First-principles data

amorphous Ga-Zn mixed oxide with a molar Ga-to-Zn ratio of 1:2, O atom (bonded to 1 Ga and 3 Zn; 2.85 Å from the defect) at an O vacancy holding one H (charge +1; as H on metal; the missing O was bonded to 1 Ga and 3 Zn; nearest metals Ga at 1.8 Å, Zn at 2.0 Å, Zn at 2.3 Å, Zn at 3.1 Å and Ga at 3.4 Å) by LAK on r2SCAN geometries (remark: such values missed their lab check; a learned potential made the glass; includes a lasting rearrangement of the glass; the sign means little, as η is near 1) => C_Q (e²qQ/h) of ¹⁷O -2.89 MHz